{"compound": "Cr11Si5", "space_group": "#221", "method": "DFT-LDA", "net magnetic moment [μB/atom]": 0.3}
{"compound": "HT-TiPtGe", "space_group": "Pnma", "method": "MACE-MPA-0 (machine-learned potential)", "volume [Å³/atom]": 16}
{"compound": "La2Ni2SnSiC2", "space_group": "#99", "method": "DFT (PBEsol)", "density of states within about 0.2 eV of the Fermi level [states/eV per atom]": 0.479, "shear modulus (Hill average) [GPa]": 48.78, "Young's modulus (Hill average) [GPa]": 128.5, "elastic constant C11 [GPa]": 165.5, "elastic constant C12 [GPa]": 91.14, "elastic constant C13 [GPa]": 87.13}
{"compound": "ScGe3O6H3", "space_group": "#160", "method": "DFT (PBEsol)", "volume [Å³/atom]": 13}